Within r2SCAN meta-GGA, orthorhombic Cu3Hf (Pmmn) is found to have a Cu–Cu nearest-neighbor distance of 2.51 Å and a nearest-neighbour Hf–Cu distance of 2.66 Å.
Within r2SCAN meta-GGA, orthorhombic GaNiCoSc2 (Imm2) is found to have a nearest-neighbour Co–Ni distance of 2.35 Å, a nearest-neighbour Co–Ga distance of 2.44 Å and a nearest-neighbour Sc–Ni distance of 2.63 Å.
hexagonal Co2Rb3H9 (P63/mmc) was studied in r2SCAN meta-GGA, where its nearest-neighbour Co–H distance equals 1.50 Å and its nearest-neighbour Rb–H distance equals 2.92 Å.
Within r2SCAN meta-GGA, SrSc2Ni3 (P4/mmm) is found to have a nearest-neighbour Sc–Ni distance of 2.63 Å and a nearest-neighbour Sr–Ni distance of 3.22 Å.
orthorhombic Ga2ZnMg8 (Immm) was studied in r2SCAN meta-GGA, where its nearest-neighbour Mg–Zn distance equals 2.80 Å, its nearest-neighbour Mg–Ga distance equals 2.84 Å and its Mg–Mg nearest-neighbor distance equals 2.98 Å.
Within r2SCAN+rVV10, orthorhombic SnMgBaS4 (Fdd2) is found to have a nearest-neighbour Sn–S distance of 2.38 Å, a nearest-neighbour Mg–S distance of 2.40 Å and a nearest-neighbour Ba–S distance of 3.23 Å.
SrCaLa2Se4 (P2/m) was studied in r2SCAN+rVV10, where its nearest-neighbour Ca–Se distance equals 2.99 Å, its nearest-neighbour La–Se distance equals 3.03 Å and its nearest-neighbour Sr–Se distance equals 3.04 Å.
monoclinic ordered Rb0.5K0.5O2 (C2/m) was studied in r2SCAN meta-GGA, where its O–O nearest-neighbor distance equals 1.33 Å, its nearest-neighbour K–O distance equals 2.72 Å and its nearest-neighbour Rb–O distance equals 2.80 Å.
Within r2SCAN meta-GGA, orthorhombic Ru3Er2Si5 (Ibam) is found to have a nearest-neighbour Ru–Si distance of 2.35 Å and a nearest-neighbour Er–Si distance of 2.95 Å.
Within r2SCAN meta-GGA, orthorhombic Ga4RhCoY2 (Amm2) is found to have a nearest-neighbour Co–Ga distance of 2.48 Å, a Ga–Ga nearest-neighbor distance of 2.52 Å, a nearest-neighbour Rh–Ga distance of 2.57 Å, a nearest-neighbour Y–Rh distance of 2.84 Å and a nearest-neighbour Y–Co distance of 2.90 Å.
trigonal VCaAsO6 (P-31c) was studied in r2SCAN meta-GGA, where its nearest-neighbour As–O distance equals 1.83 Å, its nearest-neighbour V–O distance equals 1.87 Å and its nearest-neighbour Ca–O distance equals 2.38 Å.
Within r2SCAN meta-GGA, Y2Co2SnC (Immm) is found to have a nearest-neighbour Co–C distance of 1.72 Å, a nearest-neighbour Co–Sn distance of 2.49 Å and a nearest-neighbour Y–C distance of 2.63 Å.
Within r2SCAN meta-GGA, Cu2RhO2(SeO4) (C2/c) is found to have a nearest-neighbour Se–O distance of 1.71 Å, a nearest-neighbour Cu–O distance of 1.89 Å and a nearest-neighbour Rh–O distance of 1.98 Å.
orthorhombic PdYGe2 (Immm) was studied in r2SCAN meta-GGA, where its Ge–Ge nearest-neighbor distance equals 2.42 Å, its nearest-neighbour Pd–Ge distance equals 2.47 Å, its nearest-neighbour Y–Ge distance equals 3.00 Å and its nearest-neighbour Y–Pd distance equals 3.19 Å.
Y3MnAu5 (R-3) was studied in r2SCAN meta-GGA, where its nearest-neighbour Mn–Au distance equals 2.67 Å and its nearest-neighbour Y–Au distance equals 2.90 Å.
HfRhGe (Pnma) was studied in r2SCAN meta-GGA, where its nearest-neighbour Rh–Ge distance equals 2.49 Å and its nearest-neighbour Hf–Ge distance equals 2.79 Å.
Within r2SCAN+rVV10, Rb2AgInCl6 (R-3) is found to have a nearest-neighbour In–Cl distance of 2.52 Å, a nearest-neighbour Ag–Cl distance of 2.68 Å and a nearest-neighbour Rb–Cl distance of 3.33 Å.
monoclinic SnGaBa2N (P21/m) was studied in r2SCAN+rVV10, where its nearest-neighbour Ga–N distance equals 1.87 Å, its nearest-neighbour Ga–Sn distance equals 2.66 Å and its nearest-neighbour Ba–N distance equals 2.67 Å.
Within r2SCAN meta-GGA, tetragonal In5AuY (P4/mmm) is found to have a nearest-neighbour Au–In distance of 2.85 Å, an In–In nearest-neighbor distance of 3.15 Å and a nearest-neighbour Y–In distance of 3.24 Å.
Within r2SCAN meta-GGA, tetragonal Pd3Mg2Y (P4/mmm) is found to have a nearest-neighbour Mg–Pd distance of 2.78 Å and a nearest-neighbour Y–Pd distance of 2.97 Å.
Within r2SCAN meta-GGA, FePdAl2 (P4/mmm) is found to have a nearest-neighbour Fe–Al distance of 2.48 Å and a nearest-neighbour Pd–Al distance of 2.66 Å.
Within r2SCAN+rVV10, triclinic C18H18GeSn (P-1) is found to have a nearest-neighbour C–H distance of 1.08 Å, a C–C nearest-neighbor distance of 1.39 Å, a nearest-neighbour Ge–H distance of 1.52 Å and a nearest-neighbour Sn–C distance of 2.14 Å.
hexagonal Zn4ZrMg (P6/mmm) was studied in r2SCAN meta-GGA, where its Zn–Zn nearest-neighbor distance equals 2.49 Å, its nearest-neighbour Zr–Zn distance equals 2.89 Å and its nearest-neighbour Mg–Zn distance equals 2.99 Å.
Within r2SCAN meta-GGA, Zr4PtCu (P4/mmm) is found to have a nearest-neighbour Zr–Cu distance of 2.88 Å and a nearest-neighbour Zr–Pt distance of 2.88 Å.
Within r2SCAN+U, monoclinic Tc2NiKO8 (C2/m) is found to have a nearest-neighbour Tc–O distance of 1.71 Å, a nearest-neighbour Ni–O distance of 1.99 Å and a nearest-neighbour K–O distance of 2.78 Å.
monoclinic Pt2Ni3B2 (C2/m) was studied in r2SCAN meta-GGA, where its nearest-neighbour Ni–B distance equals 2.00 Å and its nearest-neighbour Pt–B distance equals 2.22 Å.
Within r2SCAN meta-GGA, orthorhombic RhHgKF6 (Imma) is found to have a nearest-neighbour Rh–F distance of 1.97 Å, a nearest-neighbour Hg–F distance of 2.22 Å and a nearest-neighbour K–F distance of 2.77 Å.
cubic AgBa2TeO6 (Fm-3m) was studied in r2SCAN meta-GGA, where its nearest-neighbour Te–O distance equals 1.94 Å, its nearest-neighbour Ag–O distance equals 2.24 Å and its nearest-neighbour Ba–O distance equals 2.96 Å.
Within r2SCAN+rVV10, C16H36I8N4O4Pb3 (P-1) is found to have a nearest-neighbour Pb–I distance of 3.14 Å.
Within r2SCAN+rVV10, Fr2KTlCl6 (Fm-3m) is found to have a nearest-neighbour Tl–Cl distance of 2.58 Å, a nearest-neighbour K–Cl distance of 2.93 Å and a nearest-neighbour Fr–Cl distance of 3.90 Å.
Ca2Cu3ZnSi4 (P-4m2) was studied in r2SCAN meta-GGA, where its nearest-neighbour Cu–Si distance equals 2.37 Å, its nearest-neighbour Zn–Si distance equals 2.45 Å and its nearest-neighbour Ca–Si distance equals 3.03 Å.
Within r2SCAN meta-GGA, MgCuSi (Imm2) is found to have a nearest-neighbour Cu–Si distance of 2.38 Å, a nearest-neighbour Mg–Cu distance of 2.75 Å and a nearest-neighbour Mg–Si distance of 2.79 Å.